Calculated properties

Q: What does DFT (r2SCAN) give for the (10-10) face of Ti-Al compound Ti2Al [P-62m, No. 189] (film thickness 4.3 Å)?
A: The surface energy σ is 1.83 J/m2.

Task: estimate the DFT (r2SCAN) result for the (10-11) face of Pt-Pd-Zn compound Pt3Pd2Zn4 [P-3m1, No. 164] (film thickness 10.1 Å).
Answer: surface energy σ 1.55 J/m2

Task: estimate the DFT (PBEsol) result for the Ta-Nb-Mo-W compound TaNb2Mo2W6 [Cm, No. 8].
Answer: heat of formation -0.08 eV per atom

Task: estimate the PET-OMat-S (machine-learned potential) result for CdZn2Te3 (cadmium zinc telluride) [Imm2, No. 44].
Answer: polycrystalline shear modulus in the Voigt-Reuss-Hill approximation 18.46 GPa, modulus of elasticity (Hill average) 47.88 GPa, ν (Hill average) 0.297, polycrystalline longitudinal elastic wave velocity vl 3.419 km s⁻¹, vt (polycrystal) 1.837 km s⁻¹ and elastic-constant Debye temperature TD 193.0 K

Q: What does DFT (r2SCAN) give for the (100) face of V-Mn-Al compound VMn2Al5 [I4/mmm, No. 139] (film thickness 3.8 Å) (remark: doubtful: it includes the strain energy of another functional's geometry)?
A: The surface energy σ is 1.85 J/m2.

Task: estimate the SevenNet-l3i5 (machine-learned potential) result for an In-for-Si substitution in Fe5Al2Si (iron aluminum silicide) [Fmmm, No. 69] (substitution level 1/4).
Answer: ΔE_sub 2.74 eV

Task: estimate the DFT (PBEsol) result for a (10-10) surface slab of Rb2NaRhBr6 (rubidium sodium rhodium bromide) (slab thickness of about 13 Å, indexed in the ordered cell, Rb atoms nearest the surface replaced with K).
Answer: average nearest-neighbor distance 2.696 Å, vertical height h between the lowest and highest atoms 10.44 Å and distance from a substituted site to the nearest host atom in the film 3.233 Å

Q: What does hybrid DFT (HSE06) give for Cd2SeTe [I-42d, No. 122]?
A: The V/N is 32.0 Å3/atom.